{"formula": "(100)-oriented Si slab with a 2×1 reconstruction and every dimer atom singly terminated by F", "case": "one impact of a neutral 50 eV Ar atom, θ = 75°, impact parameters 0.63 Å to F at 1.5 Å above the top and 1.83 Å to F at 1.5 Å above the top, T = 0 K, depth z positive into the slab from the highest host atom, z < 0 above it", "xc": "r2SCAN molecular dynamics", "remark": "one trajectory, not a mean", "kinetic energy of the projectile (at 25.9 fs) [eV]": 50.08, "kinetic energy of the projectile (at 30.1 fs) [eV]": 50.07, "kinetic energy of the projectile (at 51.1 fs) [eV]": 49.37, "kinetic energy of the projectile (at 60 fs) [eV]": 30.44, "kinetic energy of the projectile (at 72.9 fs) [eV]": 22.35, "kinetic energy of the projectile (at 111.2 fs) [eV]": 22.31}